aqueous etch step in which HF cleaves the Si-O bond of SiF2-O in the ring cluster SiF2O(SiH2O) used to model strained SiO2, plus 3 explicit H2O, etchant conc. 1 M, proceeding associatively | ωB97M-V/SMD//B3LYP-D4 (remark: this method missed its lab check) | Gibbs energy ΔG of the post-reactive complex relative to the reactants at infinite separation (25 °C) -103.2 kJ/mol
gas-phase oxidative-addition pathway from PtCl2(CO)2 + H2 to PtH2Cl2(CO)2 | CCSD(T)//ωB97X-D3(BJ) (remark: the same calculation in ωB97M-V missed its lab check on activation energies; its basis overbinds saddles with such heavy atoms, so the barrier is probably too low) | activation enthalpy ΔH‡ at 298 K for the singlet pathway from isolated reactants 128.7 kJ/mol
gas-phase dissociation WF5(NHtBu)⁺ → WF5 + NHtBu⁺ (rearranged) | ωB97M-V//ωB97X-D3(BJ) (remark: not checked against measurements; the ion is at best metastable) | D(0 K) -1.28 eV
isolated system of one neutral nickel atom and one neutral tungsten atom, lowest state found, referenced to the free atoms | scalar-relativistic MP2 (remark: not checked against measurements; lacks spin-orbit coupling, which matters here; less sure, as one determinant describes the pair poorly) | E_int at R = 1 Å 132.7 eV | E_int at R = 1.1 Å 77.56 eV | E_int at R = 1.2 Å 44.42 eV | E_int at R = 2 Å -2.488 eV